Calculated properties

| Formula | Case | Functional | C–Si bond length in the adsorbate [Å] | Si–H bond length in the adsorbate [Å] |
|---|---|---|---|---|
| SiH(CH3)3 adsorbed on Si-precovered Ir(111) with 7.8 Si atoms per nm² | slab area 1.03 × 10⁻¹⁴ cm² per cell | rev-vdW-DF2 | 1.88 | 1.51 |